an O vacancy with added N near the interface of amorphous HfO2 on amorphous In3GaZn2O8, 0.0 Å into the amorphous HfO2 from interface 2 by DFT-r2SCAN (remark: one site in one model; shallow levels aren't counted; includes a wider rearrangement of the stack) → stable charge with the Fermi level at the VBM of amorphous In3GaZn2O8 4 e, stable charge with the Fermi level at the CBM of amorphous In3GaZn2O8 -1 e
an O vacancy with 2 N in place of 2 O beside it near the interface of amorphous Al2O3 on amorphous In3GaZn2O8, 0.4 Å into the amorphous Al2O3 from interface 1 by HISS (remark: one site in one model; shallow levels aren't counted; a broken-symmetry spin state) → stable charge with the Fermi level at the VBM of amorphous In3GaZn2O8 2 e, stable charge with the Fermi level at the CBM of amorphous In3GaZn2O8 0.00 e